Q: What does PBEsol+DMFT give for NiAuCu3In (space group #156)?
A: The largest long-lived d-shell local moment in the paramagnetic state is 0.147 Bohr magnetons, the largest instantaneous d-shell moment m_inst is 0.968 Bohr magnetons and the mass enhancement m*/m is 1.359.

Q: What does PBEsol+DMFT give for Ru5Ir (space group Cmmm)?
A: The largest long-lived d-shell local moment in the paramagnetic state is 0.131 Bohr magnetons, the largest instantaneous d-shell moment m_inst is 1.586 Bohr magnetons and the mass enhancement m*/m is 1.185.

Q: What does PBEsol+DMFT give for Fe4ZnGa3 (space group #166)?
A: The largest long-lived d-shell local moment in the paramagnetic state is 1.032 Bohr magnetons, the largest instantaneous d-shell moment m_inst is 1.928 Bohr magnetons and the mass enhancement m*/m is 2.169.

Q: What does PBEsol+DMFT give for Hf3Ni (space group #139)?
A: The largest long-lived d-shell local moment in the paramagnetic state is 0.079 Bohr magnetons, the largest instantaneous d-shell moment m_inst is 1.066 Bohr magnetons and the mass enhancement m*/m is 1.074.

Q: What does PBEsol+DMFT give for CoRhNi10 (space group #139) (+2.25% shear strain between [001] and [110])?
A: The largest long-lived d-shell local moment in the paramagnetic state is 1.136 Bohr magnetons, the largest instantaneous d-shell moment m_inst is 1.730 Bohr magnetons and the mass enhancement m*/m is 2.257.

Task: estimate the PBEsol+DMFT result for NbS (space group P-6m2).
Answer: largest long-lived d-shell local moment in the paramagnetic state 0.113 Bohr magnetons, largest instantaneous d-shell moment m_inst 1.718 Bohr magnetons and mass enhancement m*/m 1.115

Task: estimate the PBEsol+DMFT result for MnIr3Al2 (space group #164) (at 10 GPa).
Answer: largest long-lived d-shell local moment in the paramagnetic state 3.600 Bohr magnetons and largest instantaneous d-shell moment m_inst 3.757 Bohr magnetons

Q: What does PBEsol+DMFT give for Cr4Co8Sn3Si (space group #166)?
A: The largest long-lived d-shell local moment in the paramagnetic state is 3.287 Bohr magnetons and the largest instantaneous d-shell moment m_inst is 3.571 Bohr magnetons.

Task: estimate the PBEsol+DMFT result for NbMo2Se4Te2 (space group #187) (-0.8% uniaxial strain along [11-20]).
Answer: largest long-lived d-shell local moment in the paramagnetic state 0.287 Bohr magnetons, largest instantaneous d-shell moment m_inst 1.766 Bohr magnetons and mass enhancement m*/m 1.123

Q: What does PBEsol+DMFT give for TaNbGaC (space group Pm)?
A: The largest long-lived d-shell local moment in the paramagnetic state is 0.042 Bohr magnetons, the largest instantaneous d-shell moment m_inst is 1.695 Bohr magnetons and the mass enhancement m*/m is 1.043.

Task: estimate the PBEsol+DMFT result for D03 Fe3Ge (+1% uniaxial strain along [111]).
Answer: largest long-lived d-shell local moment in the paramagnetic state 2.354 Bohr magnetons and largest instantaneous d-shell moment m_inst 2.610 Bohr magnetons

Q: What does PBEsol+DMFT give for Ag2Li2TiS4 (space group #121)?
A: The largest long-lived d-shell local moment in the paramagnetic state is 0.038 Bohr magnetons and the largest instantaneous d-shell moment m_inst is 1.514 Bohr magnetons.

Task: estimate the PBEsol+DMFT result for LaCo (space group #194) (+1% biaxial strain in the (0001) plane).
Answer: largest long-lived d-shell local moment in the paramagnetic state 0.456 Bohr magnetons, largest instantaneous d-shell moment m_inst 1.480 Bohr magnetons and mass enhancement m*/m 1.790

Task: estimate the PBEsol+DMFT result for Al2Co5Ni (space group I4/mmm).
Answer: largest long-lived d-shell local moment in the paramagnetic state 0.619 Bohr magnetons, largest instantaneous d-shell moment m_inst 1.518 Bohr magnetons and mass enhancement m*/m 1.986

Task: estimate the PBEsol+DMFT result for HRhS2 (space group #31).
Answer: largest long-lived d-shell local moment in the paramagnetic state 0.000 Bohr magnetons and largest instantaneous d-shell moment m_inst 1.173 Bohr magnetons

Task: estimate the PBEsol+DMFT result for Hf2Ir2Co2GaAl (space group #115).
Answer: largest long-lived d-shell local moment in the paramagnetic state 0.684 Bohr magnetons, largest instantaneous d-shell moment m_inst 1.508 Bohr magnetons and mass enhancement m*/m 2.193

Task: estimate the PBEsol+DMFT result for MoPt4 (space group #87) (-1.2% biaxial strain in the (001) plane).
Answer: largest long-lived d-shell local moment in the paramagnetic state 0.116 Bohr magnetons, largest instantaneous d-shell moment m_inst 1.798 Bohr magnetons and mass enhancement m*/m 1.039

Q: What does PBEsol+DMFT give for K2MgCoH6 (space group P-3m1) (at 7.5 GPa)?
A: The largest long-lived d-shell local moment in the paramagnetic state is 0.322 Bohr magnetons, the largest instantaneous d-shell moment m_inst is 1.232 Bohr magnetons and the mass enhancement m*/m is 1.393.

Q: What does PBEsol+DMFT give for CuCo4Ni3 (space group #12)?
A: The largest long-lived d-shell local moment in the paramagnetic state is 0.968 Bohr magnetons, the largest instantaneous d-shell moment m_inst is 1.657 Bohr magnetons and the mass enhancement m*/m is 2.462.

Task: estimate the PBEsol+DMFT result for Mn3B4 (space group #71) (+1% biaxial strain in the (010) plane).
Answer: largest long-lived d-shell local moment in the paramagnetic state 1.252 Bohr magnetons, largest instantaneous d-shell moment m_inst 2.216 Bohr magnetons and mass enhancement m*/m 3.174

Task: estimate the PBEsol+DMFT result for CaRuFeP2 (space group #119).
Answer: largest long-lived d-shell local moment in the paramagnetic state 0.190 Bohr magnetons, largest instantaneous d-shell moment m_inst 1.679 Bohr magnetons and mass enhancement m*/m 1.222

Task: estimate the PBEsol+DMFT result for Hf2Co (space group #140).
Answer: largest long-lived d-shell local moment in the paramagnetic state 0.141 Bohr magnetons, largest instantaneous d-shell moment m_inst 1.432 Bohr magnetons and mass enhancement m*/m 1.118

Q: What does PBEsol+DMFT give for TiSnTaS6 (space group #146)?
A: The largest long-lived d-shell local moment in the paramagnetic state is 0.076 Bohr magnetons, the largest instantaneous d-shell moment m_inst is 1.455 Bohr magnetons and the mass enhancement m*/m is 1.054.

Q: What does PBEsol+DMFT give for Pb3HfTiMnO9 (space group #156)?
A: The largest long-lived d-shell local moment in the paramagnetic state is 2.923 Bohr magnetons and the largest instantaneous d-shell moment m_inst is 3.125 Bohr magnetons.